DFT results

compound; space group; method; result
As2 Sb3 Sc6 Te1; C2/m, No. 12; DFT (r2SCAN); average interband contribution to Im(ε) in the 800–2500 nm range 9.1
Nb1 Ni4 Zn5; P4/mmm, No. 123; DFT (r2SCAN); K_0 167 GPa
La6 S3 Sb2 Si1; C2/m, No. 12; r2SCAN+rVV10; density of states at the Fermi level 0.36 per eV per atom
Be1 Cr1 Cs2 S4; Fddd, No. 70; r2SCAN+rVV10; enthalpy of formation -1.23 eV per atom
SiC3H9Cl; P21/m; r2SCAN + SOC; "spin-orbit-induced spin splitting in the valence band 0.00 meV; k-linear spin-splitting coefficient of the valence band 0.00 eV Å; energy separation of the spin-split conduction bands 0.00 meV; conduction-band spin-splitting constant α 0.00 eV Å"
Fe5 O8; C2/m, No. 12; r2SCAN+U; "bulk-to-shear modulus ratio 2.90; longitudinal speed of sound 6.64 km s⁻¹; transverse elastic wave velocity v_t 3.23 km s⁻¹; average elastic wave velocity v_m 3.62 km s⁻¹; Debye temperature 488 K; minimal lattice thermal conductivity (k_min) 1.5 W/m-K"
Fr1 Mn1 Se3 Y1; Cmcm, No. 63; r2SCAN+rVV10; "number of electrons in occupied 4d states per Y atom 1.8; number of electrons in occupied 3d states per Mn atom 5.4; occupied Mn 3d band center relative to the valence band maximum -2.46 eV; number of electrons in occupied 4p states per Se atom 4.9; occupied Se 4p band center relative to the valence band maximum -1.93 eV"
C₅H₄CuO₄; P4₁2₁2, No. 92; hybrid DFT (HSE06); max abs(m) in Cu atomic spheres 0.75 μ_B
Nb1 S4 W1; Pm, No. 6; r2SCAN+rVV10; "small-sphere absorption in water over the 400–700 nm range 2.8 μm²/μm³; small-sphere absorption in water over the 700–1350 nm range 4.4 μm²/μm³"
Au1 Sn4 Sr1; Cmcm, No. 63; DFT (r2SCAN); "shortest Au–Sn bond length 2.77 Å; nearest-neighbour spacing d(Sn–Sn) 3.15 Å; shortest Sr–Sn bond length 3.45 Å"
Ge6 Os7 Tm4; Im3̄m, No. 229; DFT (r2SCAN); "mean Tm Bader volume 13.2 Å³; mean Os Bader volume 19.3 Å³; mean Ge Bader volume 15.9 Å³"
Hf1 La3 N4; Cmmm, No. 65; DFT (r2SCAN); "unscreened free-carrier plasma energy ħω_p 3.98 eV; minimum unscreened ħω_p over polarizations 3.77 eV; lowest volume plasmon energy E_p 1.33 eV; width of the transparency window above the plasmon 0.01 eV; solar absorptance at zero transmittance 64 %; visible light transmission (VLT) through a 10 nm film 68 %"
Al1 Cr4 Mn1; P4/mmm, No. 123; DFT (r2SCAN); "optical reflectivity R at 450 nm 48 %; optical reflectivity R at 550 nm 47 %; optical reflectivity R at 633 nm 48 %; optical reflectivity R at 650 nm 49 %"
Ga2 Ir2 La1 Mg1; P3̄m1, No. 164; DFT (r2SCAN); "wavelength at the reflectance minimum 600 nm; reflectivity at the bottom of the spectral dip 55 %"
Ca2 Co1 Nb1 O6; P2₁/c, No. 14; r2SCAN+U shifted to the HSE06 gap; "E_onset (direct absorption, α = 1/μm) 3.77 eV; theoretical E_onset − E_g 0.20 eV; E_onset (direct absorption, α = 10/μm) 4.19 eV; α_dir(589 nm) 0.00 per μm; ideal solar conversion efficiency of a 0.5 micron thick PV cell without phonon-assisted absorption 0.4 %"
Hf2 P2 Sc1; P4/mbm, No. 127; DFT (r2SCAN); "Fermi-level DOS projected onto Sc 3d orbitals (per eV per Sc atom) 0.56; Fermi-level DOS projected onto Hf 5d orbitals (per eV per Hf atom) 0.56; Fermi-level DOS projected onto P 3p orbitals (per eV per P atom) 0.056"